Computed values

Q: What does PBEsol + Boltzmann transport with a constant mean free path give for Pt2CaGe2 in P4/nmm, #129 (r2SCAN structure) (remark: the same calculation in r2SCAN missed its lab check; the mean Hall coefficient's sign depends on the scattering that is assumed; so anisotropic that a polycrystal's value can lie far from the mean)?
A: The ordinary weak-field Hall coefficient at 295 K (negative if electron-like) (field along a) is 0.142 ×10⁻¹⁰ m³/C, the ordinary weak-field Hall coefficient at 295 K (negative if electron-like) (field along c) is -0.013 ×10⁻¹⁰ m³/C and the ordinary weak-field Hall coefficient at 295 K (negative if electron-like) (averaged over directions) is 0.090 ×10⁻¹⁰ m³/C.

Task: estimate the r2SCAN + Boltzmann transport with a constant mean free path result for Ru2YSi2 in I4/mmm, #139 (r2SCAN structure) (remark: this method missed its lab check).
Answer: ordinary weak-field Hall coefficient at 295 K (negative if electron-like) (field along a) 2.03 ×10⁻¹⁰ m³/C, ordinary weak-field Hall coefficient at 295 K (negative if electron-like) (field along c) 1.09 ×10⁻¹⁰ m³/C and ordinary weak-field Hall coefficient at 295 K (negative if electron-like) (averaged over directions) 1.72 ×10⁻¹⁰ m³/C

Q: What does LAK + Boltzmann transport with a constant relaxation time give for InNiLa in P-62m, #189 (r2SCAN structure) (remark: the same calculation in r2SCAN missed its lab check on Hall coefficients for a constant mean free path; so anisotropic that a polycrystal's value can lie far from the mean)?
A: The ordinary weak-field Hall coefficient at 295 K (negative if electron-like) (field along a) is 2.94 ×10⁻¹⁰ m³/C, the ordinary weak-field Hall coefficient at 295 K (negative if electron-like) (field along c) is 7.68 ×10⁻¹⁰ m³/C and the ordinary weak-field Hall coefficient at 295 K (negative if electron-like) (averaged over directions) is 4.52 ×10⁻¹⁰ m³/C.

Task: estimate the LAK + Boltzmann transport with a constant relaxation time result for Ta3Ca2Li2O10 in I4/mmm, #139 (r2SCAN structure) (remark: the same calculation in r2SCAN missed its lab check on Hall coefficients for a constant mean free path; so anisotropic that a polycrystal's value can lie far from the mean; numerically unsure, as it hardly conducts in one direction).
Answer: ordinary weak-field Hall coefficient at 295 K (negative if electron-like) (field along a) -0.262 ×10⁻¹⁰ m³/C, ordinary weak-field Hall coefficient at 295 K (negative if electron-like) (field along c) -13.8 ×10⁻¹⁰ m³/C and ordinary weak-field Hall coefficient at 295 K (negative if electron-like) (averaged over directions) -4.78 ×10⁻¹⁰ m³/C